low-density a-InGaZnO₄ model with ρ = 4.75 g·cm⁻³, O atom (bonded to 1 In and 2 Ga; 3.68 Å from the defect) at interstitial H (charge +1; as a hydroxyl; nearest metals Zn at 2.4 Å, Ga at 2.5 Å, Zn at 2.7 Å, Zn at 3.3 Å and Zn at 3.3 Å); r²SCAN (remark: such values missed their lab check; a learned potential made the glass; includes a lasting rearrangement of the glass); NQCC C_Q for ¹⁷O: 6.14 MHz; EFG asymmetry parameter η: 0.34